Formula, Space group, Method, Frequency of the highest polar LO mode [cm-1]
barium cuprate, Cmcm, PBEsol+U, 608
AgF6FeNi, P-31c, r2SCAN+U and HSE06, 546
S2Se2VW, P-6m2, r2SCAN+U+rVV10 and HSE06, 428
KCN7, P21/c, r2SCAN meta-GGA, 2276
InIrLaO6, P-31c, r2SCAN and HSE06, 705
KMgAs, P4/nmm, r2SCAN and r2SCAN+rVV10, 309
Al2Fe3O12Si3, Cc, r2SCAN+U and HSE06, 1041
BaAlF5, P212121, r2SCAN meta-GGA, 734
N2SeTh2, P-3m1, r2SCAN meta-GGA, 610
AgBaF4, I4/mcm, r2SCAN and HSE06, 483
bismuth selenoiodide, Pnma, r2SCAN and r2SCAN+rVV10, 194
AgO3TeTl, Iba2, r2SCAN and r2SCAN+rVV10, 729
sarcopside ferrous phosphate, -, r2SCAN+U and HSE06, 1148
potassium gallium hydride, Pnma, r2SCAN meta-GGA, 1904
Ba2InSe5Sm, Cmc21, r2SCAN and r2SCAN+rVV10, 248
HfO6Si2, C2/c, r2SCAN meta-GGA, 1195
Mg3MoN4, Pmn21, r2SCAN meta-GGA, 882
tetragonal zirconium tetrafluoride, -, r2SCAN meta-GGA, 644
Al5Sb3Te3, Pmm2, r2SCAN and r2SCAN+rVV10, 365
ordered Cu3Ta0.5Nb0.5Se4, F-43m, r2SCAN meta-GGA, 321
O12TeY6, R-3, r2SCAN meta-GGA, 693
Ba2S3Zn, Pnma, r2SCAN and r2SCAN+rVV10, 328
BaMgMnTe3, Cmcm, r2SCAN+rVV10 and PBEsol+U, 241
BiCO3, R-3m, r2SCAN and r2SCAN+rVV10, 1528